NbC (Fm-3m), F at a vacancy trap on the C sublattice by r2SCAN+rVV10 on rescaled r2SCAN geometries (remark: not checked against measurements) => log10 of the vacancy concentration per host atom required to trap 50% of the F at 100 °C -55.9, log10 of the vacancy concentration per host atom required to trap 50% of the F at 400 °C -30.6, log10 of the vacancy concentration per host atom required to trap 50% of the F at 800 °C -18.8